At the r2SCAN level, CsCu2VSe4 (Ama2) shows a bulk modulus K of 22 GPa.
At the r2SCAN level, Ir3 O8 Ru1 (Immm) shows a bulk modulus K of 289 GPa.
According to r2SCAN, Cr3 Si1 Ta2 (P63/mmc) has a bulk modulus K of 256 GPa.
At the r2SCAN level, C16 Hf1 Nb7 Zr8 (P-1) shows a bulk modulus K of 267 GPa.
At the r2SCAN level, Zr5Au3 (P4/mmm) shows a bulk modulus K of 129 GPa.
According to r2SCAN+rVV10, As2 Ba1 P1 (C2/m) has a bulk modulus K of 44 GPa.
At the r2SCAN level, Ga1 Pd2 Te1 (Pmc21) shows a bulk modulus K of 89 GPa.
According to r2SCAN, Cu3 La3 Sb4 (I-43d) has a bulk modulus K of 74 GPa.
According to r2SCAN, Cu2 Ge1 Se4 (I-42m) has a bulk modulus K of 40 GPa.
According to r2SCAN, G-phase Ti6Ni7Al16 has a bulk modulus K of 144 GPa.
According to r2SCAN, Co3 Li4 Nb2 O16 Ti3 (Cm) has a bulk modulus K of 130 GPa.
At the r2SCAN level, lithium diphosphate (Li4P2O7) (P-1) shows a bulk modulus K of 58 GPa.
According to r2SCAN, Ca1 F6 Sr2 (Immm) has a bulk modulus K of 79 GPa.
At the r2SCAN level, In2 N4 Sn1 Zn1 (I-42m) shows a bulk modulus K of 144 GPa.
According to r2SCAN, ordered Hg0.2Cd0.8Te (R3m) has a bulk modulus K of 40 GPa.
According to r2SCAN, Pd1 Ti2 W1 (Fm-3m) has a bulk modulus K of 191 GPa.
According to r2SCAN, LaPd2In (P63/mmc) has a bulk modulus K of 88 GPa.
According to r2SCAN, SnSb3 (R-3m) has a bulk modulus K of 32 GPa.
At the r2SCAN level, Mn3 N1 (P6322) shows a bulk modulus K of 92 GPa.
According to r2SCAN, La3 O6 Y1 (Ia-3) has a bulk modulus K of 123 GPa.
According to r2SCAN, VFeB (Pnma) has a bulk modulus K of 256 GPa.
According to r2SCAN+rVV10, zircon-type yttrium orthovanadate has a bulk modulus K of 144 GPa. In the lab, it shows a bulk modulus of 138 GPa.
According to r2SCAN, Cu3 Ti2 (I4/mmm) has a bulk modulus K of 147 GPa.
According to r2SCAN+rVV10, I1 Mn1 S1 (Pmmn) has a bulk modulus K of 27 GPa.